Calculated properties

With r2SCAN with HSE06 band edges, we obtain for a Pt dopant on a Ga site in luzonite Ga0.75Al0.25As (ordered alloy) (remark: a charge may not be stable) an upper limit of the stable charge-state range of 2 e. With r2SCAN on HSE06 geometries, we obtain for a pair made of a C self-interstitial and a S dopant on a C site in 4H-silicon carbide (4H polytype, charge +1, spin 1/2, on the hexagonal site of C, about C1 symmetry, nucleus: C with 4 Si at 1.86 to 1.89 Å, 2.91 Å from the atom with the most spin) an atomic spin population (Voronoi partitioning) of 0.026 electrons. With LAK ΔSCF on r2SCAN geometries, we obtain for an In atom (with a share of the trapped electrons; neighbours O at 2.10, 2.16 and 2.24 Å; nearest metal Ga at 2.64 Å; 1.35 Å from the defect) at an O vacancy (charge 0; the missing O was bonded to 1 In and 2 Ga; nearest metals In at 1.4 Å, Ga at 1.5 Å, Ga at 2.5 Å, In at 3.4 Å and Ga at 3.6 Å) in a-In-Ga-O (cation ratio In:Ga = 1:5) (remark: not checked against measurements; a learned potential made the glass) an In 3d core-level binding energy shift relative to the In average in the defect-free film of 0.02 eV. With rev-vdW-DF2//r2SCAN+rVV10, we obtain for the reaction La* + 3 Cl* + HNMe2(g) → La vacancy + LaCl2(NMe2)(g) + HCl(g) at a top La atom (originally bonded to 8 Cl) on LaCl3(10-10) slab (surface unit cell of 1.96 nm²) (remark: r2SCAN+rVV10 missed its lab check on which materials etch) a net reaction energy per atom removed of 5.68 eV. Calculations on the elementary step MoBr4* → MoBr3* + Br* on Al-covered Mo(110) with 14.3 preadsorbed Al atoms per nm² (1.12 nm² surface supercell) with harmonic transition-state theory on rev-vdW-DF2 (remark: this method missed its lab check on clean surfaces' barriers; may be too fast, as any rise to the separated fragments isn't counted) yield a log10 of the probability of reaction per surface impingement from the gas at 300 °C of 0.0. With r2SCAN on r2SCAN+rVV10 geometries, we obtain for intact adsorbed aniline on clean (10-10) surface of β-Si3N4 (surface coverage 0.76 nm⁻²) (remark: at best metastable, as a reacted form is lower; a bond of the surface opens) a ΔVL on adsorption with respect to the adsorbate-free substrate of -1.84 eV. Calculations on the reaction SiH3N(CH3)2(g) + Si2Cl6(g) → CH3N(CH3)SiH2SiCl3(g) + SiHCl3(g) with ωB97X-D3(BJ) yield a r(Si–H) of the reacting bond in the first reactant of 1.49 Å, a Mayer bond order (MBO) of the reactive Si–H bond in the first reactant of 0.95, a Hirshfeld partial charge on the Si atom of the first reactant of 0.34 e, a reacting Si–Si bond distance in reactant 2 of 2.31 Å, a Mayer bond order of the reactive silicon–silicon bond in reactant 2 of 0.90 and a Si Hirshfeld charge (reaction site, second reactant) of 0.24 e. With optB88-vdW//rev-vdW-DF2, we obtain for SiH2CH3 adsorbed on Si-terminated CoSi2(111) precovered with 5.4 Co per nm² (1.12 nm² cell) (remark: the same calculation in rev-vdW-DF2 missed its lab check on clean surfaces) a formation energy relative to CH4(g), SiH4(g) and H2(g) of -1.79 eV and a ΔE_ads relative to the clean surface (positive = weaker adsorption) of -1.21 eV. With LDA on r2SCAN+rVV10 geometries, we obtain for (001)-oriented polar orthorhombic ZrO2 (space group Pca2_1) between short-circuited (110)-oriented tungsten electrodes (8 cation planes thick, bcc W strained to fit the film, abrupt single-domain model, polarization counted from cubic fluorite, with 1/2 N added for each outermost cation at its top interface, polarized away from the top interface) (remark: not checked against measurements) an out-of-plane E-field in the film (negative if depolarizing) of 2.0 MV/cm. Calculations on Ir(100): cyclo[C(CH3)CCCHCH(O)]* → cyclo[C(CH2)CCCHCH(O)]* + H* with r2SCAN+rVV10//rev-vdW-DF2 (remark: not checked against measurements) yield a surface reaction energy ΔE, each adsorbate in its own cell of -0.13 eV. Calculations on copper atoms randomly occupying tantalum lattice sites in cubic tantalum in Im-3m, cubic (6.0 for every 100 atomic sites of the perfect crystal) with DFT (PBEsol) yield a typical dNN(Cu–Cu) of 3.62 Å, a typical distance d(Cu–Ta) to the closest Ta atom of 2.76 Å and a typical dNN(Ta–Ta) of 2.80 Å. Calculations on a pair made of the Al vacancy and interstitial O in trigonal Pd2Al3 intermetallic in P-3m1, trigonal (Al(1a) vacancy) with PBEsol + defect scattering theory (remark: not checked against measurements; only metastable, as the same atoms are lower as a pair) yield a direction-averaged residual resistivity per atomic percent in the dilute limit of 31.6 μΩ cm per at.%. With collision-limit rate theory on ωB97M-V//ωB97X-D3(BJ), we obtain for the gas-phase ligand exchange NbF5 + Ga(CH3)3 → Nb(CH3)F4 + Ga(CH3)2F (remark: not checked against measurements; no saddle was found, and the real rate may be far lower) a log₁₀ of an upper limit to the reaction efficiency per collision at 100 °C in the high-pressure limit of -2.8, a log₁₀ of an upper limit to the reaction efficiency per collision at 200 °C in the high-pressure limit of -2.0, a log₁₀ of an upper limit to the reaction efficiency per collision at 300 °C in the high-pressure limit of -1.5 and a log₁₀ of an upper limit to the reaction efficiency per collision at 400 °C in the high-pressure limit of -1.1. With rev-vdW-DF2, we obtain for SiCl4* → SiCl3* + Cl* on Co/Si-terminated CoSi(100) with 0.6 iPr-dad per nm² (1.56 nm² cell, iPr-dad: 1,4-diisopropyl-1,4-diazabutadiene) (remark: this method missed its lab check on clean surfaces' barriers; DFT didn't follow the whole path; the clean surface's cell may differ in width) a ΔΔE_TS (covered − clean, each vs. gas phase) of -0.32 eV. Calculations on the reaction HCl* → Cl* + H* on Si-terminated MnP-type RhSi(011) (axes b < a < c) precovered with 8.8 Cl per nm² (1.58 nm² surface supercell) with harmonic transition-state theory on rev-vdW-DF2 (remark: this method missed its lab check on clean surfaces' barriers; the saddle has no imaginary mode on a rigid slab) yield a log10 of the forward rate constant in s⁻¹ at 200 °C of 7.8, a log10 of the forward rate constant in s⁻¹ at 300 °C of 8.6, a log10 of the forward rate constant in s⁻¹ at 400 °C of 9.2 and a log10 of the backward rate constant in site⁻¹ s⁻¹ at 300 °C and unit coverages of 3.3. Calculations on gaseous GeCl3(acac) (name: (acetylacetonato)trichlorogermane) with G0W0@ωB97X-D3(BJ)//ωB97X-D3(BJ) yield a binding energy of occupied level 7 counted down from the HOMO, degenerate levels counted once of 12.0 eV, a binding energy of occupied level 8 counted down from the HOMO, degenerate levels counted once of 12.4 eV, a binding energy of occupied level 9 counted down from the HOMO, degenerate levels counted once of 13.2 eV, a binding energy of occupied level 10 counted down from the HOMO, degenerate levels counted once of 13.5 eV, a binding energy of occupied level 11 counted down from the HOMO, degenerate levels counted once of 13.8 eV and a binding energy of occupied level 12 counted down from the HOMO, degenerate levels counted once of 14.5 eV. Calculations on the reaction O-H* + GaMe3 → O-GaMe2* + CH4 (first ligand exchange) on hydroxylated monoclinic HfO2(-111) surface bearing 2.3 terminal OH and 2.3 bridging OH per nm² (1.31 nm² surface cell) with r2SCAN+rVV10 (remark: not checked against measurements; includes a rearrangement of the surface; other bonds change too) yield a reactant Ead (negative for exothermic adsorption) of -1.36 eV. Calculations on a Cd dopant on a Zr site in m-zirconia (spin state with total moment 1 μB for defect charge -1 and 0 μB for defect charge -2) with DD-r2SCAN (remark: one charge is never the lowest (negative U); the carrier changes its orbital on the way; such barriers missed their lab check, and real ones can be far lower) yield a ΔEb for electron capture, q = -1 (classical, from potential energy curves along the configuration coordinate) of 1.75 eV and a nonradiative electron capture barrier in the Marcus approximation, charge state -1 before capture of 2.32 eV. With RPBE on r2SCAN geometries, we obtain for one impact of a neutral 25 eV Ar atom on bare amorphous InGaZnO4 (incident along the normal, on a line that passes 0.86 Å from O 2.0 Å below the top and 1.02 Å from Zn 2.0 Å below the top, slab at 0 K) (remark: not checked against measurements; one trajectory, not a mean; a learned potential made the glass) a net impact-induced energy change after slab relaxation, counting departed species at rest and taking the unimpacted slab plus free projectile as zero of 1.64 eV. With r2SCAN+rVV10, we obtain for the reaction 1/2 F2(g) → F(surface) on initially bare Au(100), after adsorbing 0.7 F per nm² (1.34 nm² cell) (remark: this method missed its lab check) a mean reaction energy between zero coverage and this coverage of -2.26 eV. With PBEsol on r2SCAN geometries, we obtain for N on O's site (1.3 Å outside the electrode's outer plane; nearest its centre are N at 0.0 Å, W at 2.0 Å and W at 2.1 Å) in a stack of amorphous HfO2 between W(110) electrodes with 6.2 more O per nm² (remark: atoms' shifts narrowly missed their lab check; one small model of the interface; the stack has a lower, rebuilt form) an initial-state O 1s binding energy shift due to the defect, for a single atom 2.9 Å from the defect centre of -0.04 eV, an initial-state Hf 4f binding energy shift due to the defect, for a single atom 2.9 Å from the defect centre of 0.01 eV, an initial-state O 1s binding energy shift due to the defect, for a single atom 3.1 Å from the defect centre of 0.26 eV, an initial-state O 1s binding energy shift due to the defect, for a single atom 3.2 Å from the defect centre of 0.17 eV, an initial-state W 4f binding energy shift due to the defect, for a single atom 3.2 Å from the defect centre of 0.03 eV and an initial-state ΔBE(O 1s) due to the defect (single atom, lower ΔBE of 2 site types 3.5 Å from defect center) of -0.07 eV. Calculations on a Zn dopant on a Hf site in ordered Hf0.5Zr0.5O2 in Pc, monoclinic (spin state with total moment 0 μB for defect charge 0 and 1 μB for defect charge -1) with HISS (remark: a lower electronic state was found; one charge is never the lowest (negative U); one vibration describes it poorly; from an extrapolated curve; such barriers missed their lab check, and real ones can be far lower) yield a ΔEb for electron capture, q = 0 (classical, from potential energy curves along the configuration coordinate) of 0.05 eV and a nonradiative electron capture barrier in the Marcus approximation, charge state 0 before capture of 0.00 eV. Calculations on the reaction HCl* + O* → OH* + Cl* on Si/Ti-terminated C54-TiSi2(131) (axes a < b < c) with harmonic transition-state theory on r2SCAN+rVV10//rev-vdW-DF2 (remark: the same calculation in rev-vdW-DF2 missed its lab check on barriers; a reactant or product has no intact minimum) yield a log10 of the backward rate constant in site⁻¹ s⁻¹ at 300 °C and unit coverages of -2.2. With harmonic transition-state theory on rev-vdW-DF2, we obtain for the reaction AlH3(N(CH3)3)* → AlH2(N(CH3)3)* + H* on Al-terminated RuAl(100) precovered with 13.0 F per nm² (1.07 nm² surface supercell) (remark: this method missed its lab check on clean surfaces' barriers; the layer rearranges into a higher form than its reference, and a lower one may exist; an adsorbed state may be short-lived; the surface itself rearranges; no saddle, as the path falls straight to the products; may be too fast, as any rise to the separated fragments isn't counted) a log10 of the forward rate constant in s⁻¹ at 200 °C of 12.6, a log10 of the forward rate constant in s⁻¹ at 300 °C of 12.5 and a log10 of the forward rate constant in s⁻¹ at 400 °C of 12.4. Calculations on F on O's site in amorphous Ga-Zn oxide (Ga:Zn = 1:5) (at an O site originally bonded to Ga at 1.87 Å, Zn at 2.02 Å, Zn at 2.03 Å, Zn at 2.12 Å) with r2SCAN meta-GGA (remark: a learned potential made the glass; not checked against measurements; one site in one model; one of its charges may have a lower form; the ion has left its site, so it's more like an interstitial near a neutral vacancy; includes a lasting rearrangement of the glass) yield a (+/-) charge transition level below the CBM of -0.88 eV. Calculations on interstitial W in zinc-blende gallium arsenide (charge +1, spin 1/2, about C3v symmetry, nucleus: Ga with 4 As at 2.37 to 2.48 Å and 1 W at 2.74 Å, 2.74 Å from the atom with the most spin) with HSE06 hybrid DFT yield an atomic spin population (Voronoi partitioning) of 0.018 electrons, a PAW-sphere s spin population of the atom of -0.008 electrons, a l = 1 component of the spin population in the atom's PAW sphere of -0.015 electrons and a d-projected spin magnetization within the atom's PAW sphere of 0.032 electrons. With ωB97X-D3(BJ), we obtain for the product-side complex on the gas-phase ligand-exchange pathway from Zr(CH3)2F2 + Al(CH3)3 to Zr(CH3)3F + Al(CH3)2F (singlet spin state) a r_Zr–F (bond cleaved in the reaction) of 2.17 Å, a Mayer bond order of the reaction's scissile Zr–F bond of 0.36, a r_Al–C (bond cleaved in the reaction) of 4.48 Å, a Mayer bond order of the reaction's scissile Al–C bond of 0.00, a Zr–C separation for the bond created by the reaction of 2.20 Å and a MBO(Zr–C) for the bond formed during the reaction of 1.08. Calculations on a regular Si atom (as a self-trapping site) near the interface of SiO2 on the polar faces of 4H-SiC (model 3) (1.9 Å from the C-face 4H-SiC (000-1) interface (interface 2) into the amorphous SiO2, bonded to 4 O) with HSE06 hybrid DFT (remark: one site in one model; shallow levels aren't counted) yield a stable net charge throughout the forbidden gap of the 4H polytype of SiC of 0.00 e. Calculations on Ti-doped antipolar orthorhombic Pbca HfO2 with 6.25% of the cation sites occupied by Ti (epitaxially strained to the (001) plane of the polar phase at 0% biaxial strain, in its own lowest-energy orientation, single Hf30Ti2O64 SQS) with r2SCAN+rVV10 (remark: not checked against measurements) yield a shortest axis of the pseudocubic unit cell of 4.977 Å, an intermediate pseudocubic lattice constant of 4.999 Å and a long-axis lattice parameter of the pseudocubic cell of 5.222 Å. Calculations on a pair made of the O vacancy and a Ga dopant on an Al site in α-alumina (charge +1, spin 1/2, about C1 symmetry, nucleus: Al with 5 O at 1.78 to 1.96 Å, 2.88 Å from the atom with the most spin) with r2SCAN on HSE06 geometries (remark: this charge is never the stable one; the isotropic part lacks core polarization) yield an isotropic component of the aluminum-27 hyperfine interaction of 12.5 MHz and a ²⁷Al dipolar hyperfine coupling b (A∥ = a_iso + 2b) of 3.80 MHz. With r2SCAN meta-GGA, we obtain for the 9 non-hydroxyl O atoms (those within 4 Å of the defect) at interstitial H (charge -1; as a hydroxyl; nearest metals In at 2.4 Å, Zn at 2.5 Å, In at 2.7 Å, In at 2.9 Å and In at 2.9 Å) in a-In-Zn-O (cation ratio In:Zn = 5:1) (remark: not checked against measurements; a learned potential made the glass; it may ionize in a larger cell; metals trap two of the electrons, and in HSE06 such forms are almost never as stable as charge +1; without the cell's charged background, about 0.2 eV higher per unit of positive charge) a mean initial-state ΔEB(O 1s) relative to the same atoms with no defect of -0.07 eV. Calculations on an O atom (bonded to 2 In and 2 Zn at 1.98 to 2.35 Å) in amorphous In-Zn oxide (In:Zn = 1:2) (defect-free, quenched sample 3) with r2SCAN with semicore states (remark: such values missed their lab check; a learned potential made the glass) yield a C_Q (e²qQ/h) of ¹⁷O of 2.46 MHz.